Computed values

Q: What does rev-vdW-DF2 give for RuO(CH3)F3(ads) on Ru(0001)?
A: The shortest bond from adsorbate Ru to surface Ru is 2.43 Å, the shortest bond from adsorbate C to surface Ru is 2.32 Å, the shortest bond from adsorbate H to surface Ru is 1.84 Å, the shortest bond from adsorbate F to surface Ru is 2.04 Å, the shortest bond from adsorbate O to surface Ru is 2.02 Å and the Ru-C bond length within the adsorbate is 2.03 Å.